tin sulfide SnS2 [P2_1/c] by rev-vdW-DF2 → harmonic mean of the directional hole effective masses 0.532 m_0
ScPO4 [P6222], on the lattice of AlPO4 by PBEsol → harmonic mean of the directional hole effective masses 2.758 m_0
gallium aluminum phosphide GaAlP2 [P3m1], under biaxial strain of -1% in the (0001) plane by PBEsol → harmonic mean of the directional hole effective masses 0.323 m_0, total energy per atom referenced to zero strain 2.675 meV per atom, mean in-plane stress σ∥ (positive = tensile) -2.035 GPa
K2MgGeS4 [I-42m] by HSE06 (remark: doubtful) → harmonic mean of the directional hole effective masses 1.011 m_0
C24H18NPS [P-1], under an applied pressure of 1 GPa by rVV10 → harmonic mean of the directional hole effective masses 3.744 m_0
C5H8F4N2O [C2/c] by rVV10 (remark: doubtful) → harmonic mean of the directional hole effective masses 8.882 m_0
Sr8Sn3GeP8 [P1] by PBEsol (remark: doubtful) → harmonic mean of the directional hole effective masses 0.824 m_0
calcium niobium nitride Ca2NbN3 [C2/c], under biaxial strain of -1% in the (010) plane by PBEsol → harmonic mean of the directional hole effective masses 1.776 m_0, total energy per atom referenced to zero strain 1.685 meV per atom, mean in-plane stress σ∥ (positive = tensile) -1.681 GPa
Hf3Si2O10 [R-3m] by r²SCAN → harmonic mean of the directional hole effective masses 1.272 m_0
C7H5I2NO2 [P-1] by LDA (remark: doubtful) → harmonic mean of the directional hole effective masses 2.132 m_0
C10H34N4Rb2O22P4 [P-1] by TASK (remark: doubtful) → harmonic mean of the directional hole effective masses 8.133 m_0
Tl4O5Te [I4/m] by r²SCAN → harmonic mean of the directional hole effective masses 0.868 m_0
Ag3AsO3 [R3c], under biaxial strain of +1.5% in the (0001) plane by LDA → harmonic mean of the directional hole effective masses 1.222 m_0, total energy per atom referenced to zero strain 2.212 meV per atom, mean in-plane stress σ∥ (positive = tensile) 1.705 GPa
Cs4Pd2Te3Se [C2/m], ordering with Cm symmetry, 0% of pairs unlike by r²SCAN → harmonic mean of the directional hole effective masses 2.066 m_0, ΔE relative to the Pm configuration 2.238 meV per atom
ScSb3Se4Te2, atomically thin sheet, +3% in-plane uniaxial strain perpendicular to the shortest lattice vector by r²SCAN → harmonic mean of the directional hole effective masses 0.578 m_0, total energy per atom referenced to zero strain 4.289 meV per atom, 2D uniaxial stress σ (positive in tension) 1.558 N/m
magnesium cadmium telluride MgCdTe2 [R3m] by LDA → harmonic mean of the directional hole effective masses 0.236 m_0
strontium calcium nitride SrCa2N2 [P-3m1] by WC → harmonic mean of the directional hole effective masses 1.442 m_0, Hill shear modulus 33.82 GPa, Young's modulus E in the Hill approximation 87.57 GPa, C11 133.7 GPa, C12 53.83 GPa
magnesium tungsten nitride MgWN2 [P6_3/mmc], under biaxial strain of +1% in the (0001) plane by LDA → harmonic mean of the directional hole effective masses 0.353 m_0
K3MnCl5 [I4/mcm] by r²SCAN (remark: doubtful) → harmonic mean of the directional hole effective masses 2.979 m_0
Mg3Cd3S4Se2 [P3m1], under biaxial strain of +3% in the (0001) plane by PBEsol+D3 → harmonic mean of the directional hole effective masses 0.501 m_0
BaCdAsF [P4/nmm], +1.5% uniaxial strain along [001] by LDA → harmonic mean of the directional hole effective masses 0.338 m_0, total energy per atom referenced to zero strain 0.712 meV per atom, uniaxial tensile stress (negative in compression) 0.695 GPa
magnesium lead tin selenide Mg2Pb2SnSe5 [I4/mmm] by MGGAC → harmonic mean of the directional hole effective masses 0.142 m_0
silver rubidium lithium telluride AgRbLi2Te2 [P4mm] by r²SCAN (remark: doubtful: the gap is so narrow that the bands may be inverted) → harmonic mean of the directional hole effective masses 0.373 m_0
PdSiSe3 [C2/m], +2% uniaxial strain along [100] by rev-vdW-DF2 → harmonic mean of the directional hole effective masses 1.363 m_0, total energy per atom referenced to zero strain 0.631 meV per atom, uniaxial tensile stress (negative in compression) 0.445 GPa